Cd2Al2S5 (P-3m1) was studied in r2SCAN meta-GGA, where its shear modulus G equals 20 GPa and its Young's modulus E equals 49 GPa.
Within DFT (PBEsol), Zr3Fe (I-42m) is found to have a shear modulus G of 10 GPa and a Young's modulus E of 31 GPa.
Within r2SCAN meta-GGA, Ta8WN9 (R3m) is found to have a shear modulus G of 259 GPa and a Young's modulus E of 630 GPa.
Li2Zn3SnS6 (P-421m) was studied in r2SCAN meta-GGA, where its shear modulus G equals 24 GPa and its Young's modulus E equals 63 GPa.
Within r2SCAN+rVV10, ordered In0.5Ga0.5Sb (Pmc21) is found to have a shear modulus G of 27 GPa and a Young's modulus E of 69 GPa.
Ta14NbSn (Cmmm) was studied in r2SCAN meta-GGA, where its shear modulus G equals 58 GPa and its Young's modulus E equals 158 GPa.
Within r2SCAN+rVV10, Mg2ZnO3 (P-3m1) is found to have a shear modulus G of 107 GPa and a Young's modulus E of 269 GPa.
delafossite AgAlO2 (R-3m) was studied in r2SCAN meta-GGA, where its shear modulus G equals 63 GPa and its Young's modulus E equals 169 GPa.
Within r2SCAN meta-GGA, Ti6Pd16Si7 (Fm-3m) is found to have a shear modulus G of 71 GPa and a Young's modulus E of 190 GPa.
Within DFT (PBEsol), NiBi (Cmcm) is found to have a shear modulus G of 34 GPa and a Young's modulus E of 93 GPa.
Within r2SCAN+U, trirutile V2WO6 is found to have a shear modulus G of 100 GPa and a Young's modulus E of 261 GPa.
Within r2SCAN meta-GGA, SrCu2Si (Cmcm) is found to have a shear modulus G of 36 GPa and a Young's modulus E of 93 GPa.
Within r2SCAN+rVV10, CsNi2Te3 (R-3m) is found to have a shear modulus G of 16 GPa and a Young's modulus E of 40 GPa.
Within r2SCAN meta-GGA, Ba2AgP (R-3m) is found to have a shear modulus G of 13 GPa and a Young's modulus E of 32 GPa.
Within r2SCAN meta-GGA, ZnAlTaO5 (Cc) is found to have a shear modulus G of 83 GPa and a Young's modulus E of 213 GPa.
Ta3MoS6 (P6322) was studied in r2SCAN+D4, where its shear modulus G equals 86 GPa and its Young's modulus E equals 208 GPa.
Tl2Mg5Te8 (I-4m2) was studied in r2SCAN+rVV10, where its shear modulus G equals 13 GPa and its Young's modulus E equals 33 GPa.
Zr4PbO2 (P63/mmc) was studied in r2SCAN meta-GGA, where its shear modulus G equals 74 GPa and its Young's modulus E equals 190 GPa.
Within r2SCAN+rVV10, BeSiAs2 (Pna21) is found to have a shear modulus G of 63 GPa and a Young's modulus E of 152 GPa.
NiPt3Zn4 (P2/m) was studied in r2SCAN meta-GGA, where its shear modulus G equals 69 GPa and its Young's modulus E equals 184 GPa.
BaCu2Te2 (Pnma) was studied in r2SCAN+rVV10, where its shear modulus G equals 25 GPa and its Young's modulus E equals 66 GPa.
NaMgZnBeScSe5 (Pm) was studied in r2SCAN meta-GGA, where its shear modulus G equals 33 GPa and its Young's modulus E equals 82 GPa.
Within r2SCAN meta-GGA, Fe2Pt6Be (Fm-3m) is found to have a shear modulus G of 45 GPa and a Young's modulus E of 126 GPa.
NbIrSi2 (Pbam) was studied in r2SCAN meta-GGA, where its shear modulus G equals 106 GPa and its Young's modulus E equals 275 GPa.
Within r2SCAN meta-GGA, TiSi (Pnma) is found to have a shear modulus G of 101 GPa and a Young's modulus E of 249 GPa.
Ni2AlGe (P21) was studied in r2SCAN meta-GGA, where its shear modulus G equals 63 GPa and its Young's modulus E equals 168 GPa.
Yb2NiZnSn2 (Pmc21) was studied in r2SCAN meta-GGA, where its shear modulus G equals 41 GPa and its Young's modulus E equals 103 GPa.
L12 ZrPt3 was studied in r2SCAN meta-GGA, where its shear modulus G equals 111 GPa and its Young's modulus E equals 288 GPa.
Within r2SCAN+rVV10, ordered In0.5Ga0.5N (Pna21) is found to have a shear modulus G of 79 GPa and a Young's modulus E of 206 GPa.
La3BiN (Pm-3m) was studied in r2SCAN+rVV10, where its shear modulus G equals 42 GPa and its Young's modulus E equals 107 GPa.
LiIn (Pm-3m) was studied in r2SCAN meta-GGA, where its shear modulus G equals 21 GPa and its Young's modulus E equals 53 GPa.
CoZn3Ga (R-3m) was studied in r2SCAN meta-GGA, where its shear modulus G equals 62 GPa and its Young's modulus E equals 154 GPa.